Calculated properties

At the rev-vdW-DF2 level, SiH₃N(CH₃)₂ on Si-terminated C54 TiSi₂(111) with 10.3 preadsorbed Cl atoms per nm² (lateral cell area: 1.36 nm²) (remark: the surface itself rearranges; the layer rearranges into a lower form than its reference; it may split as it lands; the layer has a lower arrangement that the search missed; may include a further rebuilding of the surface) shows an adsorbate net charge from Bader charge analysis of 0.15 e, a work function change upon adsorption, ΔΦ of -0.59 eV and a highest harmonic vibrational frequency of the adsorbate of 3023 1/cm.